Computed values

tetragonal Ba1 Ca1 Co2 Si2 (P4mm) was studied in MACE-MPA-0 (machine-learned potential) (remark: doubtful: it relaxed to a cell whose proportions differ from the given one's by over 8%), where its volume per atom equals 22.0 A^3/atom.